| Compound | Case | Method | Result |
|---|---|---|---|
| Pd4 cluster on Ag(111) | lowest-energy flat-lying configuration | r2SCAN+rVV10 | shortest Pd-Pd distance within the cluster 2.70 Å; shortest distance to a surface Ag atom 2.66 Å; net Bader charge on the cluster -0.51 e; net Hirshfeld spin moment on the cluster 0.0 μB; adhesion energy against the free cluster frozen in this shape (positive if bound) 8.10 eV |
| cluster of 4 palladium atoms on an octahedrally coordinated (1T) PtSe₂ monolayer | lowest-energy flat-lying configuration | r2SCAN+rVV10 | shortest Pd-Pd distance within the cluster 2.76 Å; shortest distance to a surface Se atom 2.40 Å; net Bader charge on the cluster 0.20 e; net Hirshfeld spin moment on the cluster 0.0 μB; adhesion energy against the free cluster frozen in this shape (positive if bound) 6.54 eV |